InGaZnO4 in the amorphous state, Ga atom (bonded to 5 O; 3.83 Å from the defect) at an O vacancy (charge +2; the missing O was bonded to 1 In and 3 Zn; nearest metals Zn at 2.0 Å, Zn at 2.1 Å, In at 2.3 Å, Zn at 2.6 Å and In at 3.2 Å) / DFT (r2SCAN) (remark: not checked against measurements; a learned potential made the glass; without the cell's charged background, about 0.2 eV higher per unit of positive charge; with the core hole its sign may differ) / initial-state chemical shift of the Ga 1s binding energy from its mean in the defect-free film: 0.38 eV / initial-state gallium 1s core-electron binding energy minus that of the same atom without the defect: 0.60 eV
amorphous indium gallium zinc oxide with an atomic ratio of In:Ga:Zn = 1:3:2, Ga atom (neighbours O at 1.83, 1.84 and 1.84 Å; H at 1.57 Å; nearest metal Ga at 3.07 Å; 1.57 Å from the defect) at an O vacancy holding two H (charge +2; as one H on metal and a hydroxyl; the missing O was bonded to 2 Ga and 1 Zn; nearest metals Ga at 1.7 Å, Zn at 1.9 Å, Ga at 2.5 Å, Ga at 3.1 Å and In at 3.5 Å) / DFT (r2SCAN) (remark: not checked against measurements; a learned potential made the glass; without the cell's charged background, about 0.2 eV higher per unit of positive charge; with the core hole its sign may differ) / initial-state chemical shift of the Ga 1s binding energy from its mean in the defect-free film: -0.01 eV / initial-state gallium 1s core-electron binding energy minus that of the same atom without the defect: 0.20 eV
Ga2O3 in the amorphous state, Ga atom (bonded to 4 O; 2.32 Å from the defect) at interstitial H (charge +1; as a hydroxyl; nearest metals Ga at 2.2 Å, Ga at 2.3 Å, Ga at 2.6 Å, Ga at 2.9 Å and Ga at 2.9 Å) / DFT (r2SCAN) (remark: not checked against measurements; a learned potential made the glass; includes a lasting rearrangement of the glass; without the cell's charged background, about 0.2 eV higher per unit of positive charge; with the core hole its sign may differ) / initial-state chemical shift of the Ga 1s binding energy from its mean in the defect-free film: -0.03 eV / initial-state gallium 1s core-electron binding energy minus that of the same atom without the defect: 0.01 eV
amorphous indium gallium zinc oxide with an atomic ratio of In:Ga:Zn = 2:3:1, Ga atom (bonded to 4 O; to 5 O without the defect; 2.52 Å from the defect) at an O vacancy holding two H (charge 0; as two H on metals; the missing O was bonded to 1 In and 2 Ga; nearest metals Ga at 1.8 Å, In at 2.1 Å, Ga at 2.5 Å, Zn at 3.3 Å and Ga at 3.4 Å) / DFT (r2SCAN) (remark: not checked against measurements; a learned potential made the glass; with the core hole its sign may differ) / initial-state chemical shift of the Ga 1s binding energy from its mean in the defect-free film: -0.29 eV / initial-state gallium 1s core-electron binding energy minus that of the same atom without the defect: 0.16 eV
amorphous indium gallium zinc oxide with an atomic ratio of In:Ga:Zn = 4:2:3, Ga atom (bonded to 4 O; 3.24 Å from the defect) at an O vacancy (charge +2; the missing O was bonded to 1 In, 1 Ga and 2 Zn; nearest metals Zn at 2.3 Å, Zn at 2.3 Å, Ga at 2.9 Å, Ga at 3.2 Å and In at 3.7 Å) / DFT (r2SCAN) (remark: not checked against measurements; a learned potential made the glass; includes a lasting rearrangement of the glass; without the cell's charged background, about 0.2 eV higher per unit of positive charge; with the core hole its sign may differ) / initial-state chemical shift of the Ga 1s binding energy from its mean in the defect-free film: 0.37 eV / initial-state gallium 1s core-electron binding energy minus that of the same atom without the defect: 0.07 eV
amorphous indium-gallium oxide (1:2 In:Ga), Ga atom (bonded to 5 O; 2.70 Å from the defect) at interstitial H (charge -1; as a hydroxyl; nearest metals Ga at 2.3 Å, Ga at 2.6 Å, Ga at 2.7 Å, In at 2.8 Å and Ga at 3.1 Å) / DFT (r2SCAN) (remark: not checked against measurements; a learned potential made the glass; metals trap two of the electrons, and in HSE06 such forms are almost never as stable as charge +1; includes a lasting rearrangement of the glass; without the cell's charged background, about 0.2 eV higher per unit of positive charge; with the core hole its sign may differ) / initial-state chemical shift of the Ga 1s binding energy from its mean in the defect-free film: 0.19 eV / initial-state gallium 1s core-electron binding energy minus that of the same atom without the defect: 0.14 eV
amorphous gallium-zinc oxide (5:1 Ga:Zn), Ga atom (bonded to 5 O; 3.45 Å from the defect) at interstitial H (charge -1; as a hydroxyl; nearest metals Ga at 2.6 Å, Zn at 2.7 Å, Ga at 3.1 Å, Ga at 3.2 Å and Ga at 3.3 Å) / DFT (r2SCAN) (remark: not checked against measurements; a learned potential made the glass; metals trap two of the electrons, and in HSE06 such forms are almost never as stable as charge +1; includes a lasting rearrangement of the glass; without the cell's charged background, about 0.2 eV higher per unit of positive charge; with the core hole its sign may differ) / initial-state chemical shift of the Ga 1s binding energy from its mean in the defect-free film: -0.07 eV / initial-state gallium 1s core-electron binding energy minus that of the same atom without the defect: -0.14 eV
amorphous indium gallium zinc oxide with an atomic ratio of In:Ga:Zn = 1:3:6, Ga atom (bonded to 4 O; 2.62 Å from the defect) at interstitial H (charge +1; as a hydroxyl; nearest metals Ga at 2.4 Å, Zn at 2.4 Å, Ga at 2.6 Å, In at 2.9 Å and Ga at 3.1 Å) / DFT (r2SCAN) (remark: not checked against measurements; a learned potential made the glass; without the cell's charged background, about 0.2 eV higher per unit of positive charge; with the core hole its sign may differ) / initial-state chemical shift of the Ga 1s binding energy from its mean in the defect-free film: 0.09 eV / initial-state gallium 1s core-electron binding energy minus that of the same atom without the defect: 0.14 eV
amorphous indium gallium zinc oxide with an atomic ratio of In:Ga:Zn = 1:2:1, Ga atom (with a share of the trapped electrons; neighbours O at 1.90, 1.99, 2.00 and 2.20 Å; nearest metal Zn at 2.45 Å; 2.6 Å from the defect) at interstitial H (charge -1; as a hydroxyl; nearest metals Ga at 2.5 Å, Ga at 2.6 Å, Ga at 2.6 Å, Ga at 2.6 Å and In at 2.6 Å) / DFT (r2SCAN) (remark: not checked against measurements; a learned potential made the glass; metals trap two of the electrons, and in HSE06 such forms are almost never as stable as charge +1; without the cell's charged background, about 0.2 eV higher per unit of positive charge; with the core hole its sign may differ) / initial-state chemical shift of the Ga 1s binding energy from its mean in the defect-free film: -0.34 eV / initial-state gallium 1s core-electron binding energy minus that of the same atom without the defect: -0.23 eV
amorphous In-Ga-Zn oxide (In:Ga:Zn = 2:1:1), Ga atom (neighbours O at 1.87, 1.87 and 1.89 Å; H at 1.54 Å; nearest metal In at 3.00 Å; 1.54 Å from the defect) at interstitial H (charge -1; as H on metal; nearest metals Ga at 1.5 Å, In at 2.3 Å, In at 2.9 Å, In at 3.1 Å and In at 3.3 Å) / DFT (r2SCAN) (remark: not checked against measurements; a learned potential made the glass; usually not the lowest form at this charge; includes a lasting rearrangement of the glass; without the cell's charged background, about 0.2 eV higher per unit of positive charge; with the core hole its sign may differ) / initial-state chemical shift of the Ga 1s binding energy from its mean in the defect-free film: 0.46 eV / initial-state gallium 1s core-electron binding energy minus that of the same atom without the defect: 0.26 eV
amorphous In-Ga-Zn oxide (In:Ga:Zn = 1:4:1), Ga atom (bonded to 4 O; 2.54 Å from the defect) at an O vacancy (charge +2; the missing O was bonded to 1 In and 2 Ga; nearest metals Ga at 2.1 Å, Ga at 2.3 Å, Ga at 2.5 Å, In at 2.9 Å and Ga at 2.9 Å) / DFT (r2SCAN) (remark: not checked against measurements; a learned potential made the glass; without the cell's charged background, about 0.2 eV higher per unit of positive charge; with the core hole its sign may differ) / initial-state chemical shift of the Ga 1s binding energy from its mean in the defect-free film: 0.43 eV / initial-state gallium 1s core-electron binding energy minus that of the same atom without the defect: 0.22 eV
amorphous In-Ga-Zn oxide (In:Ga:Zn = 3:1:1), Ga atom (bonded to 4 O; 3.00 Å from the defect) at an O vacancy holding one H (charge +1; as H on metal; the missing O was bonded to 2 In and 2 Zn; nearest metals Zn at 1.8 Å, In at 2.2 Å, Zn at 2.6 Å, In at 3.1 Å and Ga at 3.1 Å) / DFT (r2SCAN) (remark: not checked against measurements; a learned potential made the glass; without the cell's charged background, about 0.2 eV higher per unit of positive charge; with the core hole its sign may differ) / initial-state chemical shift of the Ga 1s binding energy from its mean in the defect-free film: -0.04 eV / initial-state gallium 1s core-electron binding energy minus that of the same atom without the defect: -0.04 eV
amorphous Ga-Zn oxide (Ga:Zn = 1:5), Ga atom (bonded to 4 O; 2.89 Å from the defect) at interstitial H (charge -1; as a hydroxyl; nearest metals Zn at 2.4 Å, Zn at 2.4 Å, Zn at 2.4 Å, Ga at 2.9 Å and Zn at 2.9 Å) / DFT (r2SCAN) (remark: not checked against measurements; a learned potential made the glass; metals trap two of the electrons, and in HSE06 such forms are almost never as stable as charge +1; without the cell's charged background, about 0.2 eV higher per unit of positive charge; with the core hole its sign may differ) / initial-state chemical shift of the Ga 1s binding energy from its mean in the defect-free film: 0.20 eV / initial-state gallium 1s core-electron binding energy minus that of the same atom without the defect: 0.20 eV